Calculated properties

## trigonal ScPd2In2 (#164), (0001) surface, 16.4 Å film
WC results
remark: doubtful: it includes the strain energy of another functional's geometry
specific surface energy: 1.12 J m-2

## SrRh2B2 (Fddd), (010) surface, 4.7 Å film
r²SCAN results
specific surface energy: 1.50 J m-2